{"formula": "Ru solute in the Σ19 (331)/[1-10] symmetrical tilt grain boundary of fcc Cu", "case": "solute at the most compressed Cu site of the GB, 1 atom per 1.11 nm²", "xc": "r2SCAN", "remark": "this method missed its lab check", "segregation energy from a substitutional site in bulk Cu (negative if bound) [eV]": 0.12}
{"formula": "gaseous La(NH2)(NEtMe)2⁻", "case": "doublet, anion of: amidobis(ethylmethylamido)lanthanum", "xc": "ωB97X-D3(BJ)", "shortest La-N distance (center to ligand) [Å]": 2.343, "longest La-N distance (center to ligand) [Å]": 2.354, "smallest N-La-N angle [degrees]": 103, "largest N-La-N angle [degrees]": 113}